First-principles data

| Crystal | Case | Functional | Enthalpy of mixing from the two-dimensional end members GeSe and GeTe of the same structure type [meV per atom] |
|---|---|---|---|
| ordered GeTe0.5Se0.5 | two-dimensional structure | PET-OMAD-S (machine-learned potential) | 6.352 |